Calculated properties

- F-43m 3C-SiC with Mn impurities filling 3.12% of the Si sites (N_Mn = 1.5×10²¹ cm⁻³), neutral dopants arranged periodically, fixed undoped r2SCAN cell, without spin-orbit interaction: r2SCAN (remark: not checked against measurements) calculated mean energy of the second-lowest majority-spin Mn d level in the gap (above the valence band edge) 1.56 eV, calculated bottom of the second-lowest majority-spin Mn d level in the gap (above the valence band edge) 1.51 eV, calculated top of the second-lowest majority-spin Mn d level in the gap (above the valence band edge) 1.63 eV, filling of the second-lowest majority-spin Mn d level in the gap 2.0 %, share on Mn of the second-lowest majority-spin Mn d level in the gap 45 %
- β-Ga₂O₃ (space group C2/m) doped with 1.6×10²¹ cm⁻³ Mn (4.17% substitution on the Ga sublattice), neutral dopant in a periodic supercell, site coordinated by 6 O, undoped r2SCAN lattice parameters, C_s site symmetry, without SOC: r2SCAN (remark: not checked against measurements; another form is close in energy, and other methods may prefer it) calculated mean energy of the second-lowest majority-spin Mn d level in the gap (above the valence band edge) 2.69 eV, calculated bottom of the second-lowest majority-spin Mn d level in the gap (above the valence band edge) 2.61 eV, calculated top of the second-lowest majority-spin Mn d level in the gap (above the valence band edge) 2.75 eV, filling of the second-lowest majority-spin Mn d level in the gap 0.0 %, share on Mn of the second-lowest majority-spin Mn d level in the gap 65 %